Calculated properties

ωB97M-V//ωB97X-D3(BJ) gives gaseous NbH(CO)4 a singlet–triplet gap (ET − ES) of 25.7 kJ mol⁻¹. PW6B95-D3(BJ)//ωB97X-D3(BJ) predicts that gaseous Mo(NHSiH2NHSiH2N(CH3)2)(N(CH3)2)3 has a singlet–triplet gap (ET − ES) of 24.3 kJ mol⁻¹. PW6B95-D3(BJ)//ωB97X-D3(BJ) gives gaseous Ir(C2H5)Cl3I (remark: strong spin-orbit coupling is left out) a singlet–triplet gap (ET − ES) of 12.0 kJ mol⁻¹.